1. CuGa3P2Se2 in P-4m2: hybrid DFT (HSE06) energy of formation -0.6 eV/atom
2. Ag₃PdNi in P2/m, at 16 gigapascals: DFT (PBEsol) lowest optical phonon at the zone centre (negative if imaginary) 63.77 cm⁻¹